Calculated properties

r2SCAN predicts that a Zn atom (bonded to 5 O; 3.68 Å from the defect) at an O vacancy (charge +2; the missing O was bonded to 2 In and 2 Ga; nearest metals Ga at 2.2 Å, In at 2.3 Å, Ga at 2.3 Å, In at 2.7 Å and Zn at 3.0 Å) in amorphous InGaZnO4 (remark: not checked against measurements; a learned potential made the glass; includes a lasting rearrangement of the glass; without the cell's charged background, about 0.2 eV higher per unit of positive charge; with the core hole its sign may differ) has an initial-state zinc 1s core-electron binding energy minus its mean value in the film without defects of -0.38 eV and an initial-state contribution to the Zn 1s binding energy shift, referenced to the same atom with no defect present of 0.03 eV.

r2SCAN on r2SCAN+rVV10 geometries gives a surface O atom (bonded to H and 2 Zr; 0.1 Å above the adsorbate-free surface's top heavy atom) beside reacted acetic acid (split into C2H3O2 (on Zr) and H (on O)) on pristine monoclinic ZrO$_2$(-111) (coverage 0.75 per nm²) (remark: other products may be lower) a ground-state partial charge on O from Bader analysis of -1.29 e and a Bader charge of O with the core hole (hole charge included) of -0.87 e.

r2SCAN ΔSCF predicts that an O atom (neighbours Ga at 1.90 Å (which has 3 O), Ga at 1.93 Å (5 O), In at 2.32 Å (3 O), In at 2.33 Å (5 O); 2.24 Å from the defect) at an O vacancy holding one H (charge -1; as H on metal; the missing O was bonded to 2 In and 1 Ga; nearest metals Ga at 1.8 Å, In at 2.2 Å, In at 2.2 Å, Ga at 3.4 Å and In at 3.5 Å) in a-InGaZnO (In:Ga:Zn = 2:3:1) (remark: not checked against measurements; a learned potential made the glass; it may ionize in a larger cell; metals trap two of the electrons, and in HSE06 such forms are almost never as stable as charge +1; includes a lasting rearrangement of the glass; without the cell's charged background, about 0.2 eV higher per unit of positive charge) has an O 1s binding energy relative to the average for oxygen in the defect-free film of 0.50 eV.

transition-state theory on r2SCAN+rVV10 gives the reaction imidazole → C3H3N2* + H* (by C-H scission) on Mo (110), bare (1.12 nm² cell, gas at 10 Pa) (remark: this method missed its lab check on sticking probabilities; an upper limit; no saddle was found) a log₁₀ of the net reaction rate per surface site (s⁻¹) at 150 °C, side reactions ignored of 4.5, a log₁₀ of the net reaction rate per surface site (s⁻¹) at 250 °C, side reactions ignored of 4.4, a log₁₀ of the net reaction rate per surface site (s⁻¹) at 350 °C, side reactions ignored of 4.4 and a log₁₀ of the net reaction rate per surface site (s⁻¹) at 450 °C, side reactions ignored of 4.4.

RPBE on rescaled r2SCAN geometries gives cleavage through a sheet of interstitial H in the (0001) plane of Ru [P63/mmc] (31.58 H per nm² or 2 per primitive cell of the plane, neutral cell, cut between atomic planes 2.13 Å apart) a relaxed ΔW$_{sep}$ per H atom (bulk-to-surface E$_{seg}$, negative if embrittling) of -0.89 eV and a relative shift of the relaxed separation work from the pure-crystal value of -92.0 %.

r2SCAN+rVV10 predicts that the reaction CH3* + H* → CH2* + H2(g) (elimination from an adsorbed fragment; the group's H leaves with the other site's H) at two neighbouring top atoms (C-CH3 and C-H) on otherwise hydrogen-terminated 4H-SiC(000-1) surface (0.98 nm² cell) has a surface-normal dipole of the simulation cell at the TS minus that of the surface before reaction (positive outwards) of -0.10 e Å and a shift in the cell's dipole toward the vacuum after the step and purge of any gaseous product, referenced to the pre-step surface of -0.11 e Å.

HSE06+rVV10 on r2SCAN+rVV10 geometries predicts that one Co adatom on a free-standing one-layer h-BN sheet with a single B vacancy whose 3 rim atoms are O in place of the host atoms (remark: the same calculation in r2SCAN+rVV10 missed its lab check) has an E$_{sheet}$ + E$_{free}$ atom − E$_{sheet}$+atom at the most stable site of 0.45 eV, a transition-state energy for penetration relative to the free atom of 1.95 eV, an energy at the global minimum site vs. adatom on the pristine sheet of -0.18 eV and an energy change from an adatom on the pristine sheet to the transition state for crossing the sheet of 2.22 eV.

HSE06 predicts that P on Si's site next to P on Si's site in β-Si3N4 [P63/m] (in its lowest form at each charge) (remark: not checked against measurements) has a relaxation volume (charge state -2, electron reservoir at the VBM) of 3.9 Å^3, a relaxation volume at charge -2, Fermi level at the bottom of the conduction band of -0.6 Å^3, a sensitivity of the defect formation energy to biaxial tensile strain in the (001) plane, charge state -2, electron chemical potential at the VBM of -68 meV/%, a dE_f/dε for uniaxial stress ∥ [100] (ε > 0 in tension, q = -2, E$_F$ = E$_{VBM}$, min. over orientations) of -48 meV/% and a maximum strain derivative of the defect formation energy over orientations, uniaxial tension along [100], charge state -2, Fermi level at the VBM of 17 meV/%.

transition-state theory on r2SCAN+rVV10 predicts that the reaction Al-O + H2O → Al-OH + H-O of one molecule with one Al-O bond in Zr$_2$Al$_2$O$_7$ in the amorphous state (at one 1.81 Å bond picked for a low transition state, with the attacked Al bonded to 5 O, and the leaving O to 1 Al and 2 Zr at angles of 101° and 125° to the bond) (remark: not checked against measurements; a learned potential made the glass; other bonds change too; the attacked bond doesn't fully break; no tunnelling or back reaction) has a log₁₀ A (pre-exponential factor A in s⁻¹, with zero-point correction, 25 °C) of 14.9, a log₁₀ A (pre-exponential factor A in s⁻¹, with zero-point correction, 400 °C) of 14.0 and a log₁₀ A (pre-exponential factor A in s⁻¹, with zero-point correction, 900 °C) of 13.7.

HSE06 predicts that C on N's site in ScAl7N8 [Cm] (an ordered alloy, on the 4b site with 3 Al + 1 Sc neighbours at a mean 1.91 Å) (remark: a further charge may be stable; not checked against measurements) has a lowest charge state that is stable of -1 e.

PBE0-D3(BJ)/SMD//B3LYP-D4 predicts that the aqueous cleavage of the B-N bond of B(OH)2-NHBH2 (a cluster model of boron nitride) by HF with H3O⁺ (3 further explicit waters, etchant at 1 mol/L, its parts already together, associative path) (remark: this method missed its lab check; in ωB97M-V/SMD it lies below a neighboring minimum, so is no barrier from that side) has a ΔG of TS2 vs. separated reactants (H transfer, 25 °C) of 31.9 kJ mol⁻¹.

PW6B95-D3(BJ)//ωB97X-D3(BJ) gives the reactant complex of the gas-phase ligand exchange Cu(Me-amd) + SiH2Cl2 → CuCl + SiH2ClN(C(CH3)(NCH3))(CH3) (singlet; Me-amd: N,N'-dimethylacetamidinate) (remark: not checked against measurements) an enthalpy relative to the separated reactants at 298 K of -84.0 kJ mol⁻¹.

HSE06 on r2SCAN+rVV10 geometries gives Ge-doped, O-deficient polar orthorhombic Pca2_1 Hf$_{0.5}$Zr$_{0.5}$O$_2$ with Ge on 3.12% of cation sites and uncompensated vacancies on 3.12% of O sites (stress-free, one quasi-random Zr16Hf15GeO62 cell, uniform polarization reversal through the tetragonal structure) (remark: not checked against measurements) an activation barrier for ferroelectric switching of 43.8 meV per formula unit.

rev-vdW-DF2//r2SCAN+rVV10 predicts that TaCl$_5$(ads) on bare monoclinic-phase HfO$_2$(-111) (coverage 0.76 per nm², intact) (remark: not checked against measurements) has an adsorption energy (negative if bound) of -2.95 eV.

transition-state theory with Eckart tunneling on r2SCAN-D4//ωB97X-D3(BJ) predicts that the gas-phase reaction Si(CH3)3(OCH3) + HOSiH2OSiH2OH → Si(CH3)3(OSiH2OSiH2OH) + CH3OH (second reactant: a molecular model of a pair of neighbouring silanols; surface modeled: silica) (remark: not checked against measurements; a proton relay through the neighboring OH wasn't searched, and can be far lower) has a log₁₀[k$_∞$(100 °C)/(cm³ molec⁻¹ s⁻¹)] of -29.3, a log₁₀[k$_∞$(200 °C)/(cm³ molec⁻¹ s⁻¹)] of -26.7, a log₁₀[k$_∞$(300 °C)/(cm³ molec⁻¹ s⁻¹)] of -25.0 and a log₁₀[k$_∞$(400 °C)/(cm³ molec⁻¹ s⁻¹)] of -23.7.

r2SCAN gives the point defect Mo$_\text{i}$ in TiSi$_2$ [Fddd, #70] (remark: not checked against measurements; it pushes an atom of Ti off its site) a Mo defect formation energy (reference: elemental bulk Mo) of 2.64 eV.